formula & space group & system & theory & remark & highest optical phonon frequency at Γ [cm-1] \\
\hline
orthorhombic B1 Pd2 & Pnnm & -1% uniaxial strain along [001] & PBEsol & without LO-TO splitting & 596 \\